Computed values

Q: What does r²SCAN give for a (210) slab of LaY7N8 [Fm-3m]?
A: The γ_surf is 1.55 J/m^2.

Task: estimate the r²SCAN result for a (11-1) slab of ThZrO4 [P21] (remark: may be polar).
Answer: γ_surf 1.30 J/m^2

Q: What does r²SCAN give for a (001) slab of tungsten monophosphide (WP) [I41md]?
A: The γ_surf is 1.92 J/m^2.

Task: estimate the r²SCAN result for a (100) slab of η-aluminium trifluoride.
Answer: γ_surf 0.86 J/m^2

Task: estimate the r²SCAN result for the (001) surface of Ti3AlGeSi4 [I41/amd].
Answer: γ_surf 1.76 J/m^2

Task: estimate the r²SCAN+rVV10 result for a (312) slab of Pt8GaAs [P4/m].
Answer: γ_surf 1.38 J/m^2

Q: What does r²SCAN+rVV10 give for a (1-11) slab of antimony(III) azide (Sb(N3)3) [P-1]?
A: The γ_surf is 0.24 J/m^2.

Q: What does r²SCAN give for the (10-11) surface of La2OS [R-3m]?
A: The γ_surf is 0.91 J/m^2.

Q: What does r²SCAN give for the (010) surface of Co2NiPt3 [Cmmm]?
A: The γ_surf is 2.20 J/m^2.

Task: estimate the r²SCAN result for a (111) slab of Ga4As2O9 [Cccm].
Answer: γ_surf 0.85 J/m^2

Q: What does r²SCAN give for a (320) slab of orthorhombic zinc tin nitride [Pna21] (remark: may be polar)?
A: The γ_surf is 1.69 J/m^2.

Task: estimate the r²SCAN result for the (110) surface of NdNiGe3 [I4mm] (no spin).
Answer: γ_surf 1.01 J/m^2

Q: What does r²SCAN give for a (110) slab of copper aluminum dioxide (CuAlO2) [P41212] (remark: perhaps lowered by a distortion)?
A: The γ_surf is 1.79 J/m^2.

Q: What does r²SCAN give for a (110) slab of RbIn31 [I4/mmm]?
A: The γ_surf is 0.34 J/m^2.

Task: estimate the r²SCAN result for the (210) surface of NiPtSi [Pnma] (no spin).
Answer: γ_surf 1.49 J/m^2

Task: estimate the r²SCAN result for a (001) slab of BaLaPd4Si4 [P4/mmm] (different surface termination).
Answer: γ_surf 0.90 J/m^2